First-principles data

With ωB97M-V//ωB97X-D3(BJ), we obtain for the gas-phase dissociative ionization e⁻ + BCl2(OtBu) → BCl(OtBu) + Cl⁺ + 2 e⁻ (remark: not checked against measurements) a thermochemical threshold energy at 0 K of 18.14 eV.
With PBE0-D3(BJ)//ωB97X-D3(BJ), we obtain for the gas-phase dissociative ionization e⁻ + LaMe3 → LaMe2 + CH3⁺ + 2 e⁻ (remark: not checked against measurements) a thermochemical threshold energy at 0 K of 12.63 eV.
With r2SCAN-D4//ωB97X-D3(BJ), we obtain for the gas-phase ion-pair formation e⁻ + Al(NMe3) → Al⁻ + NMe3⁺ + e⁻ (remark: not checked against measurements) a thermochemical threshold energy at 0 K of 7.57 eV.
Calculations on the reaction V(O)H(g) + e⁻ → VO⁻(g) + H(g) with CCSD(T)//ωB97X-D3(BJ) (remark: not checked against measurements; some of this molecule's thresholds have a large triples correction; spin-contaminated) yield a thermochemical threshold energy at 0 K of 1.31 eV.
Calculations on the gas-phase dissociative ionization e⁻ + SiF(OSiH3) → SiF⁺ + SiH3O + 2 e⁻ with CCSD(T)//ωB97X-D3(BJ) (remark: not checked against measurements) yield a thermochemical threshold energy at 0 K of 13.10 eV.
Calculations on the reaction TiOI(g) + e⁻ → TiO⁺(g) + I(g) + 2e⁻ with PBE0-D3(BJ)//ωB97X-D3(BJ) (remark: not checked against measurements) yield a thermochemical threshold energy at 0 K of 10.20 eV.
With r2SCAN-D4//ωB97X-D3(BJ), we obtain for the gas-phase dissociative electron attachment e⁻ + C6F12O → (CF3)2CFCO⁻ (as loosely held pieces) + C2F5 (parent molecule: perfluoro(2-methyl-3-pentanone)) (remark: not checked against measurements) a thermochemical threshold energy at 0 K of 0.73 eV.
Calculations on the electron-induced loss of a singly charged iodine cation from gas-phase C$_{2}$F$_{3}$I leaving neutral C$_{2}$F$_{3}$ and 2 free electrons (parent molecule: trifluoroiodoethylene) with CCSD(T)//ωB97X-D3(BJ) yield a thermochemical threshold energy at 0 K of 13.12 eV.
With ωB97M-V//ωB97X-D3(BJ), we obtain for the gas-phase dissociative electron attachment e⁻ + BMe2Et → BMe2⁻ + C2H5 (remark: not checked against measurements) a thermochemical threshold energy at 0 K of 4.26 eV.
Calculations on the gas-phase dissociative electron attachment e⁻ + TaO(OMe)2 → Ta(OMe)2 + O⁻ with r2SCAN-D4//ωB97X-D3(BJ) (remark: not checked against measurements; a ground state's spin is unsure) yield a thermochemical threshold energy at 0 K of 6.45 eV.
Calculations on S$_{2}$Cl$_{2}$(g) + e⁻ → SCl⁻(g) + SCl(g) (parent molecule: disulfur dichloride) with ωB97M-V//ωB97X-D3(BJ) (remark: not checked against measurements) yield a thermochemical threshold energy at 0 K of 0.15 eV.
Calculations on dissociative electron attachment to gas-phase NbO$_{2}$Br yielding Br⁻ and NbO$_{2}$ with r2SCAN-D4//ωB97X-D3(BJ) (remark: not checked against measurements) yield a thermochemical threshold energy at 0 K of 0.79 eV.
Calculations on the gas-phase ion-pair formation e⁻ + CoCl2(NH3) → CoCl(NH3)⁺ + Cl⁻ + e⁻ with PBE0-D3(BJ)//ωB97X-D3(BJ) (remark: not checked against measurements) yield a thermochemical threshold energy at 0 K of 7.47 eV.
With ωB97M-V//ωB97X-D3(BJ), we obtain for the gas-phase dissociative electron attachment e⁻ + Sb2 → Sb⁻ + Sb (parent molecule: diantimony) (remark: not checked against measurements) a thermochemical threshold energy at 0 K of 1.45 eV.
Calculations on the electron-induced loss of a singly charged hydrogen cation from gas-phase C$_{2}$HF$_{3}$ leaving neutral C$_{2}$F$_{3}$ and 2 free electrons (parent molecule: trifluoroethylene) with CCSD(T)//ωB97X-D3(BJ) yield a thermochemical threshold energy at 0 K of 18.63 eV.
With r2SCAN-D4//ωB97X-D3(BJ), we obtain for the gas-phase electron-impact dissociative ionization LuO + e⁻ → Lu⁺ + O + 2e⁻ (remark: not checked against measurements) a thermochemical threshold energy at 0 K of 12.99 eV.
Calculations on the gas-phase dissociative ionization e⁻ + SiH3CH2SiH2Me → CH3SiH2CH2SiH2⁺ (rearranged) + H + 2 e⁻ (parent molecule: 1,3-disilabutane) with r2SCAN-D4//ωB97X-D3(BJ) (remark: not checked against measurements) yield a thermochemical threshold energy at 0 K of 10.04 eV.
Calculations on electron attachment to an isolated CuCl(NH$_{2}$) molecule with dissociation into neutral CuCl and the NH$_{2}$⁻ anion with r2SCAN-D4//ωB97X-D3(BJ) (remark: not checked against measurements; the double hybrid and the other functionals disagree) yield a thermochemical threshold energy at 0 K of 2.28 eV.
With CCSD(T)//ωB97X-D3(BJ), we obtain for dissociative electron attachment to gas-phase WCl$_{2}$(OH) yielding Cl⁻ and WCl(OH) (remark: not checked against measurements; a ground state's spin is unsure) a thermochemical threshold energy at 0 K of 0.67 eV.
Calculations on the H⁻ + GaH$_{2}$⁺ ion-pair channel of gas-phase GaH$_{3}$ under electron impact with B2GP-PLYP-D3(BJ)//ωB97X-D3(BJ) (remark: not checked against measurements) yield a thermochemical threshold energy at 0 K of 9.80 eV.
With CCSD(T)//ωB97X-D3(BJ), we obtain for the reaction TiF$_{3}$Cl(g) + e⁻ → TiF$_{3}$⁺(g) + Cl(g) + 2e⁻ (remark: not checked against measurements; some of this molecule's thresholds have a large triples correction) a thermochemical threshold energy at 0 K of 13.47 eV.
With CCSD(T)//ωB97X-D3(BJ), we obtain for the reaction As(O)H(g) + e⁻ → AsH⁺(g) + O(g) + 2e⁻ (remark: not checked against measurements) a thermochemical threshold energy at 0 K of 14.20 eV.
Calculations on the gas-phase ion-pair formation e⁻ + Mo(O)EtCl → MoEtCl⁺ + O⁻ + e⁻ with ωB97M-V//ωB97X-D3(BJ) (remark: not checked against measurements; unsure, as CCSD(T) disagrees; a ground state's spin is unsure) yield a thermochemical threshold energy at 0 K of 12.40 eV.
With ωB97M-V//ωB97X-D3(BJ), we obtain for the reaction GeOI$_{2}$(g) + e⁻ → GeI$_{2}$⁻(g) + O(g) (remark: not checked against measurements) a thermochemical threshold energy at 0 K of 1.51 eV.